{"formula": "tetragonal NaCd₇O₈", "sg": "P4/mmm, #123", "case": "widely separated impurity pair", "xc": "LDA", "average DOS within approximately ±0.4 eV of the Fermi level [states/eV per atom]": 0.514}
{"formula": "A15 Ta₃Au", "sg": "Pm3̄n, #223", "case": "palladium substituting for tantalum, 1-in-24 replacement", "xc": "r²SCAN", "average DOS within approximately ±0.4 eV of the Fermi level [states/eV per atom]": 0.932}
{"formula": "triclinic CaRhAl₁₁", "sg": "P1̄, #2", "case": "neutral calcium on the aluminum site (next to 10 Al), periodic cell with 26 atoms", "xc": "HSE06", "average DOS within approximately ±0.4 eV of the Fermi level [states/eV per atom]": 0.323}
{"formula": "triclinic Ta₂WCN₂", "sg": "P1, #1", "case": "sulfur substituting for nitrogen (site 2 of 2), 1-in-12 replacement", "xc": "HSE06", "average DOS within approximately ±0.4 eV of the Fermi level [states/eV per atom]": 0.152}
{"formula": "CaCuSn", "sg": "P31m", "case": "neutral Ca interstitial, 27-atom cell", "xc": "r2SCAN+SOC", "average DOS within approximately ±0.4 eV of the Fermi level [states/eV per atom]": 0.415}
{"formula": "cubic CaAgZn₄", "sg": "F4̄3m, #216", "case": "neutral vacancy on the zinc sublattice, periodic cell with 24 atoms", "xc": "r2SCAN-L", "remark": "doubtful", "average DOS within approximately ±0.4 eV of the Fermi level [states/eV per atom]": 0.350}
{"formula": "CrFe2AlC", "sg": "P4/mmm", "case": "Os substituting for Fe, 1 in 12", "xc": "r²SCAN", "average DOS within approximately ±0.4 eV of the Fermi level [states/eV per atom]": 0.660, "spin polarization around the Fermi energy [%]": -32.52, "total magnetization of the cell [μB]": 33.45, "maximum site-projected spin moment [μB]": 2.330}
{"formula": "monoclinic Co₂Pd₃Ni₃", "sg": "Cm, #8", "case": "copper substituting for palladium (next to 4 Co, 5 Ni and 3 Pd), 1-in-9 replacement", "xc": "HSE06", "average DOS within approximately ±0.4 eV of the Fermi level [states/eV per atom]": 0.287, "spin polarization around the Fermi energy [%]": -25.60, "total magnetization of the cell [μB]": 23.23, "maximum site-projected spin moment [μB]": 2.186}
{"formula": "RuSn2", "sg": "I4/mcm", "case": "Bi substituting for Ru, 1 in 8", "xc": "PBEsol", "average DOS within approximately ±0.4 eV of the Fermi level [states/eV per atom]": 0.526}
{"formula": "monoclinic In₆Al₂N₅P₃", "sg": "Cm, #8", "xc": "HISS", "average DOS within approximately ±0.4 eV of the Fermi level [states/eV per atom]": 0.009}
{"formula": "tetragonal La₂Ir₄CuAs₃", "sg": "P4̄m2, #115", "case": "neutral arsenic on the iridium site (site 2 of 3), periodic cell with 40 atoms", "xc": "N12", "average DOS within approximately ±0.4 eV of the Fermi level [states/eV per atom]": 0.484}
{"formula": "tetragonal MoCr₄", "sg": "I4/m, #87", "xc": "HSE06", "remark": "doubtful: the average over energy may be far from the value at the Fermi level itself, and can even change the other way", "average DOS within approximately ±0.4 eV of the Fermi level [states/eV per atom]": 0.466}
{"formula": "hexagonal NbAu₂", "sg": "P6/mmm, #191", "case": "iron substituting for gold, 1-in-18 replacement", "xc": "HSE06", "average DOS within approximately ±0.4 eV of the Fermi level [states/eV per atom]": 0.323, "spin polarization around the Fermi energy [%]": -27.77, "maximum site-projected spin moment [μB]": 3.307}
{"formula": "cubic Ir₃Sn₇", "sg": "Im3̄m, #229", "case": "nickel substituting for iridium, 1-in-12 replacement", "xc": "r²SCAN", "average DOS within approximately ±0.4 eV of the Fermi level [states/eV per atom]": 0.295}
{"formula": "trigonal molybdenum monophosphide", "sg": "P3m1, #156", "xc": "HISS", "average DOS within approximately ±0.4 eV of the Fermi level [states/eV per atom]": 0.300}
{"formula": "rhombohedral Mg₄Au₃Bi", "sg": "R3̄m, #166", "case": "neutral vacancy on the gold sublattice (7-fold site), periodic cell with 32 atoms", "xc": "vdW-DF2", "average DOS within approximately ±0.4 eV of the Fermi level [states/eV per atom]": 0.288}
{"formula": "monoclinic Ca₂MnTaO₆", "sg": "P2₁/m, #11", "xc": "PBEsol", "average DOS within approximately ±0.4 eV of the Fermi level [states/eV per atom]": 0.145, "spin polarization around the Fermi energy [%]": 90.77, "maximum site-projected spin moment [μB]": 3.582}
{"formula": "L12 VCo₃", "xc": "LDA", "average DOS within approximately ±0.4 eV of the Fermi level [states/eV per atom]": 1.059}
{"formula": "tetragonal pentatantalum trisilicide", "xc": "HISS", "average DOS within approximately ±0.4 eV of the Fermi level [states/eV per atom]": 0.272}
{"formula": "orthorhombic Ta₂Fe₇NiRh₂", "sg": "Cmm2, #35", "case": "closely spaced dopants", "xc": "PBEsol", "average DOS within approximately ±0.4 eV of the Fermi level [states/eV per atom]": 1.071, "spin polarization around the Fermi energy [%]": -7.52, "total magnetization of the cell [μB]": 23.7, "maximum site-projected spin moment [μB]": 1.972, "E(pair) − E(isolated defects) [eV]": 0.088}
{"formula": "tetragonal LaScHfPt₂", "sg": "I4̄m2, #119", "xc": "r²SCAN", "average DOS within approximately ±0.4 eV of the Fermi level [states/eV per atom]": 0.816}
{"formula": "Ba2CaAu", "sg": "P4/mmm", "case": "neutral Ca interstitial, 32-atom cell", "xc": "r²SCAN", "average DOS within approximately ±0.4 eV of the Fermi level [states/eV per atom]": 0.977}
{"formula": "tetragonal WPt₆Ag", "sg": "P4/mmm, #123", "xc": "MS-PBEl", "average DOS within approximately ±0.4 eV of the Fermi level [states/eV per atom]": 0.685}
{"formula": "monoclinic Mo₁₅Si₂Sb₁₀", "sg": "Cm, #8", "case": "middle impurity pair", "xc": "HSE06", "average DOS within approximately ±0.4 eV of the Fermi level [states/eV per atom]": 0.387}